{"compound": "N_O in amorphous In-Ga-Zn-O (In:Ga:Zn = 1:1:2)", "system": "at an O site originally bonded to Ga at 1.84 Å, Ga at 1.88 Å, Zn at 1.97 Å", "method": "DD-PBE0", "remark": "a learned potential made the glass; not checked against measurements, and a related check on crystals missed; one site in one model", "V_O filling energy per ½N₂ (charge 0 vacant, -1 occupied, ε_F at the CBM, negative if energy is released) [eV]": -0.71, "V_O filling energy per ½N₂ (charge +2 vacant, -1 occupied, ε_F at the CBM, negative if energy is released) [eV]": -0.76}
{"compound": "single N-for-O substitution in a low-density model of amorphous InGaZnO₄ at 5.24 g/cm³", "system": "at an O site originally bonded to Ga at 1.82 Å, Zn at 1.90 Å, In at 2.11 Å", "method": "DD-PBE0", "remark": "a learned potential made the glass; not checked against measurements, and a related check on crystals missed; one site in one model; includes a lasting rearrangement of the glass", "V_O filling energy per ½N₂ (charge 0 vacant, -1 occupied, ε_F at the CBM, negative if energy is released) [eV]": -0.33, "V_O filling energy per ½N₂ (charge +2 vacant, -1 occupied, ε_F at the CBM, negative if energy is released) [eV]": -2.28}
{"compound": "N_O in amorphous In-Ga-Zn-O (In:Ga:Zn = 2:1:3)", "system": "at an O site originally bonded to Zn at 1.98 Å, Zn at 2.08 Å, In at 2.17 Å, In at 2.22 Å", "method": "hybrid DFT (HSE06)", "remark": "a learned potential made the glass; not checked against measurements, and a related check on crystals missed; one site in one model", "V_O filling energy per ½N₂ (charge 0 vacant, -1 occupied, ε_F at the CBM, negative if energy is released) [eV]": 0.30, "V_O filling energy per ½N₂ (charge +2 vacant, -1 occupied, ε_F at the CBM, negative if energy is released) [eV]": 0.62}
{"compound": "chlorine substituting for oxygen in amorphous indium zinc oxide with In:Zn = 5:1", "system": "at an O site originally bonded to In at 2.04 Å, In at 2.11 Å, In at 2.15 Å", "method": "hybrid DFT (HSE06)", "remark": "a learned potential made the glass; not checked against measurements; one site in one model", "V_O filling energy per ½Cl₂ (charge 0 vacant, +1 occupied, ε_F at the CBM, negative if energy is released) [eV]": -2.29, "V_O filling energy per ½Cl₂ (charge +2 vacant, +1 occupied, ε_F at the CBM, negative if energy is released) [eV]": -1.72}
{"compound": "Cl on O's site in amorphous In-Zn oxide (In:Zn = 1:5)", "system": "at an O site originally bonded to Zn at 2.00 Å, Zn at 2.11 Å, In at 2.15 Å, In at 2.21 Å", "method": "hybrid DFT (HSE06)", "remark": "a learned potential made the glass; not checked against measurements; one site in one model", "V_O filling energy per ½Cl₂ (charge 0 vacant, +1 occupied, ε_F at the CBM, negative if energy is released) [eV]": -1.99, "V_O filling energy per ½Cl₂ (charge +2 vacant, +1 occupied, ε_F at the CBM, negative if energy is released) [eV]": -1.59}
{"compound": "F_O in amorphous In-Ga-Zn-O (In:Ga:Zn = 1:3:2)", "system": "at an O site originally bonded to Ga at 1.85 Å, In at 2.09 Å, In at 2.09 Å", "method": "HISS", "remark": "a learned potential made the glass; not checked against measurements; one site in one model", "V_O filling energy per ½F₂ (charge 0 vacant, +1 occupied, ε_F at the CBM, negative if energy is released) [eV]": -3.99, "V_O filling energy per ½F₂ (charge +2 vacant, +1 occupied, ε_F at the CBM, negative if energy is released) [eV]": -4.72}
{"compound": "N on O's site in amorphous Ga-Zn oxide (Ga:Zn = 1:5)", "system": "at an O site originally bonded to Ga at 1.82 Å, Zn at 1.96 Å, Zn at 2.02 Å, Zn at 2.38 Å", "method": "HISS", "remark": "a learned potential made the glass; not checked against measurements, and a related check on crystals missed; one site in one model", "V_O filling energy per ½N₂ (charge 0 vacant, -1 occupied, ε_F at the CBM, negative if energy is released) [eV]": -0.42, "V_O filling energy per ½N₂ (charge +2 vacant, -1 occupied, ε_F at the CBM, negative if energy is released) [eV]": -2.65}
{"compound": "N_O in amorphous In-Ga-Zn-O (In:Ga:Zn = 5:1:3)", "system": "at an O site originally bonded to Zn at 1.91 Å, Zn at 1.98 Å, In at 2.16 Å, In at 2.23 Å", "method": "DD-PBE0", "remark": "a learned potential made the glass; not checked against measurements, and a related check on crystals missed; one site in one model", "V_O filling energy per ½N₂ (charge 0 vacant, -1 occupied, ε_F at the CBM, negative if energy is released) [eV]": -0.33, "V_O filling energy per ½N₂ (charge +2 vacant, -1 occupied, ε_F at the CBM, negative if energy is released) [eV]": -0.31}
{"compound": "F on O's site in amorphous In-Ga-Zn oxide (In:Ga:Zn = 3:1:1)", "system": "at an O site originally bonded to In at 2.09 Å, In at 2.12 Å, In at 2.15 Å", "method": "HSE06 (relaxed in HSE06)", "remark": "a learned potential made the glass; not checked against measurements; one site in one model", "V_O filling energy per ½F₂ (charge +2 vacant, +1 occupied, ε_F at the CBM, negative if energy is released) [eV]": -4.29}
{"compound": "N_O in amorphous In-Ga-Zn-O (In:Ga:Zn = 3:2:1)", "system": "at an O site originally bonded to Ga at 1.86 Å, Ga at 1.95 Å, In at 2.15 Å", "method": "DFT (r2SCAN)", "remark": "a learned potential made the glass; not checked against measurements, and a related check on crystals missed; one site in one model", "V_O filling energy per ½N₂ (charge 0 vacant, -1 occupied, ε_F at the CBM, negative if energy is released) [eV]": -0.21, "V_O filling energy per ½N₂ (charge +2 vacant, -1 occupied, ε_F at the CBM, negative if energy is released) [eV]": 0.67}
{"compound": "nitrogen substituting for oxygen in amorphous indium gallium oxide with In:Ga = 2:1", "system": "at an O site originally bonded to Ga at 1.86 Å, Ga at 1.94 Å, In at 2.26 Å", "method": "HSE06 (relaxed in HSE06)", "remark": "a learned potential made the glass; not checked against measurements, and a related check on crystals missed; one site in one model", "V_O filling energy per ½N₂ (charge 0 vacant, -1 occupied, ε_F at the CBM, negative if energy is released) [eV]": -0.43, "V_O filling energy per ½N₂ (charge +2 vacant, -1 occupied, ε_F at the CBM, negative if energy is released) [eV]": 1.08}
{"compound": "nitrogen substituting for oxygen in amorphous indium gallium oxide with In:Ga = 1:5", "system": "at an O site originally bonded to Ga at 1.87 Å, Ga at 1.94 Å, In at 2.16 Å", "method": "HSE06 (relaxed in HSE06)", "remark": "a learned potential made the glass; not checked against measurements, and a related check on crystals missed; one site in one model", "V_O filling energy per ½N₂ (charge 0 vacant, -1 occupied, ε_F at the CBM, negative if energy is released) [eV]": -1.07, "V_O filling energy per ½N₂ (charge +2 vacant, -1 occupied, ε_F at the CBM, negative if energy is released) [eV]": -2.04}